At the r2SCAN+rVV10 level, BaAgAuGeSe₄ (C2, monoclinic) shows an average frequency weighted by the Ag partial VDOS of 78 cm^-1, an average frequency weighted by the Ba partial VDOS of 73 cm^-1, an average frequency weighted by the Au partial VDOS of 71 cm^-1, an average frequency weighted by the Ge partial VDOS of 201 cm^-1 and an average frequency weighted by the Se partial VDOS of 141 cm^-1.